First-principles data

With r2SCAN+D3(BJ)-ATM, we obtain for C$_7$H$_8$O$_2$Te (P$\bar{1}$, #2) (pressurized to 4 GPa) (remark: doubtful: the cell isn't fully relaxed) a conduction-band effective mass of 1.52 m₀.
Calculations on Y$_4$S$_3$O$_4$ (Amm2, #38) (pressurized to 3 GPa) with SCAN yield a conduction-band effective mass of 0.38 m₀.
Calculations on In$_2$Te$_3$ (I4$_1$md, #109) with PBEsol yield a conduction-band effective mass of 0.38 m₀. In the lab, In2Te3 (α, F-43m) shows an electron mass of 0.7 m_e (density-of-states).
Calculations on Al$_4$SnSiS$_2$ (I$\bar{4}$, #82) with r2SCAN yield a conduction-band effective mass of 0.35 m₀.